Calculated properties

Q: What does HSE06 give for the C-La pair (C_O–La_Zr) in ordered Hf0.5Zr0.5O2 in Pc, monoclinic (chemically ordered alloy, most stable configuration at every charge state) (remark: not checked against measurements)?
A: The relaxation volume (charge -1, Fermi level at the valence band top) is 16.3 Å³, the relaxation volume (charge -1, Fermi level at the conduction band bottom) is 14.6 Å³, the slope of the formation energy with tensile biaxial strain in the (001) plane (charge -1, Fermi level at the valence band top) is -200 meV/% and the slope of the formation energy with tensile strain under uniaxial stress along [100] (charge -1, Fermi level at the valence band top) is -89 meV/%.